Simulation summary

AlI2* → AlI* + I* on the Al-terminated Ni2Al3(10-11) surface by rev-vdW-DF2 -> r(Al···I) of the scissile bond in the transition structure 3.04 Å, magnitude of the imaginary vibrational wavenumber at the saddle point, slab kept rigid 20 cm-1, Bader charge on the adsorbate in the transition state (net) -0.68 e, zero-point energy contribution to the forward activation barrier 0.00 eV
AlI3* dissociation to AlI2* and I* on the Al/Co-terminated CoAl(110) surface at a preadsorbed CH2CHCH2 coverage of 3.3 nm⁻², surface cell area 0.91 nm² by rev-vdW-DF2 (remark: the barrier may be too high, as the path starts above the reactants' lowest state; the saddle has no imaginary mode on a rigid slab) -> r(Al···I) of the scissile bond in the transition structure 3.71 Å, Bader charge on the adsorbate in the transition state (net) 0.26 e, zero-point energy contribution to the forward activation barrier 0.01 eV